Calculated properties

Ti3Te2 in I4/mmm
functional: optB86b-vdW
ΔH_f: -0.55 eV/atom

CaLaCrTiO6 in Pc
functional: r²SCAN+U
ΔH_f: -3.33 eV/atom